Simulation summary

Cd2MnTe3 (Cm), +3% uniaxial strain along [010], other dimensions held by PBEsol (remark: doubtful) -> orientationally averaged effective hole mass (harmonic average) 0.706 m_0, elastic strain energy 5.499 meV per atom
monoclinic CuBiCl4 (No. 12) by optB88-vdW (remark: doubtful) -> orientationally averaged effective hole mass (harmonic average) 2.316 m_0
CdHg2Se3 (Imm2) by mBJ -> orientationally averaged effective hole mass (harmonic average) 0.181 m_0
Zr3SnS8, sheet by r²SCAN -> orientationally averaged effective hole mass (harmonic average) 0.294 m_0
monoclinic ordered Mg0.5Zn0.5WO4 (No. 3), +2.4% uniaxial strain along [001] by PBE -> orientationally averaged effective hole mass (harmonic average) 2.223 m_0
ScLuO3 (P21/m) by r²SCAN (remark: doubtful) -> orientationally averaged effective hole mass (harmonic average) 0.904 m_0
Pb2ZrHfO6 (Pmm2), +1% biaxial strain in the (001) plane by PBEsol (remark: doubtful) -> orientationally averaged effective hole mass (harmonic average) 0.585 m_0
tetragonal CaPbZr2O6 (No. 123) by PBE (remark: doubtful) -> orientationally averaged effective hole mass (harmonic average) 1.832 m_0